Relaxed structures from a DFT study of the reaction MoO2F2* → MoOF2* + O* on Mo(110) precovered with 7.1 CH3 per nm²

They can include metastable forms and reference structures, such as a clean host or a free molecule. Learned potentials proposed many of the starting structures, and made any amorphous part.

A slab (C8H24Mo64), relaxed in rev-vdW-DF2 with the first 32 atoms held:
96
Lattice="10.9074 0 0 -3.6358 10.2836 0 0 0 22.5" pbc="T T F"
Mo 0 0 6
Mo 2.727 0 6
Mo 5.454 0 6
Mo 8.181 0 6
Mo -0.909 2.571 6
Mo 1.818 2.571 6
Mo 4.545 2.571 6
Mo 7.272 2.571 6
Mo -1.818 5.142 6
Mo 0.909 5.142 6
Mo 3.636 5.142 6
Mo 6.363 5.142 6
Mo -2.727 7.713 6
Mo 0 7.713 6
Mo 2.727 7.713 6
Mo 5.454 7.713 6
Mo 0.909 1.285 8.226
Mo 3.636 1.285 8.226
Mo 6.363 1.285 8.226
Mo 9.089 1.285 8.226
Mo 0 3.856 8.226
Mo 2.727 3.856 8.226
Mo 5.454 3.856 8.226
Mo 8.181 3.856 8.226
Mo -0.909 6.427 8.226
Mo 1.818 6.427 8.226
Mo 4.545 6.427 8.226
Mo 7.272 6.427 8.226
Mo -1.818 8.998 8.226
Mo 0.909 8.998 8.226
Mo 3.636 8.998 8.226
Mo 6.363 8.998 8.226
Mo 7.274 2.566 10.448
Mo 3.622 5.144 10.419
Mo 5.456 7.7 10.45
Mo 4.564 10.28 10.45
Mo 7.267 10.275 10.447
Mo 2.732 0.001 10.457
Mo -0.907 2.602 10.489
Mo 1.811 2.582 10.458
Mo 4.548 2.592 10.453
Mo -1.807 5.126 10.476
Mo 0.91 5.129 10.458
Mo 6.374 5.129 10.477
Mo -0.001 7.694 10.48
Mo 2.721 7.715 10.461
Mo 8.17 7.717 10.477
Mo 1.812 10.266 10.46
Mo 3.652 1.241 12.587
Mo 9.093 1.222 12.604
Mo 0.964 1.298 12.594
Mo 6.432 1.34 12.591
Mo 2.706 3.836 12.623
Mo 5.407 3.843 12.604
Mo 4.613 6.413 12.601
Mo 7.241 6.419 12.601
Mo -0.884 6.507 12.632
Mo 1.861 6.494 12.612
Mo -1.875 8.989 12.608
Mo 3.581 9.009 12.608
Mo -0.033 3.856 12.741
Mo 8.227 3.862 12.726
Mo 6.306 9.039 12.74
Mo 0.96 9.076 12.727
C 1.321 2.905 14.387
C 6.442 2.917 14.406
C 2.211 8.039 14.416
C 6.019 6.981 14.463
C 9.463 0.027 14.636
C 4.134 0.211 14.616
H 1.356 1.781 14.602
H 2.394 3.232 14.617
H 2.285 6.915 14.622
C -1.525 7.606 14.557
H 9.218 1.132 14.711
H 3.672 1.234 14.739
H 6.406 1.832 14.715
C -1.422 4.197 14.682
H 4.977 6.618 14.722
H 3.24 8.42 14.695
H -1.841 8.682 14.722
H 5.525 3.375 14.865
H -0.547 4.841 14.914
H 7.3 3.315 14.968
H 8.644 4.849 14.98
H 6.67 6.279 15.025
H 6.11 7.964 14.96
H -2.297 7.043 15.1
H -0.577 7.509 15.118
H 5.091 0.286 15.155
H 1.575 8.396 15.239
H -0.174 9.838 15.186
H 5.018 9.839 15.218
H 6.776 10.226 15.196
H 0.773 3.289 15.26
H 9.519 3.326 15.357
